DFT results

CaAlF6 (Fm-3m), uniaxial strain ε = +0.75% along [111] by PBEsol → density of states within about 0.2 eV of the Fermi level 1.378 states/eV per atom, energy relative to the unstrained cell 0.060 meV/atom, uniaxial stress, positive in tension 0.148 GPa
MoPd3Zn2 (P4/mmm) by HSE06 → density of states within about 0.2 eV of the Fermi level 0.378 states/eV per atom
Mo3Sn (Pm-3n), using the Mo3Al cell parameters by HISS → density of states within about 0.2 eV of the Fermi level 0.413 states/eV per atom
HfMoV4 (F-43m) by r2SCAN+D3(BJ)-ATM → density of states within about 0.2 eV of the Fermi level 1.566 states/eV per atom
Zn5Cu4 (I4/mmm), pressurized to 4 GPa by r2SCAN → density of states within about 0.2 eV of the Fermi level 0.200 states/eV per atom
AgCu2I4 (P-42m) by PBEsol+D3(BJ) → density of states within about 0.2 eV of the Fermi level 0.822 states/eV per atom
Ag3BiS4 (C2/m), using the Ag3BiSe4 cell parameters by HSE06 → density of states within about 0.2 eV of the Fermi level 0.231 states/eV per atom
BaSrPt2Ga2 (P-3m1) by WC → density of states within about 0.2 eV of the Fermi level 0.599 states/eV per atom